Calculated properties

Calculations on monoclinic InGa3As3P [#8] with HSE06 yield a calculated energy band gap of 1.23 eV.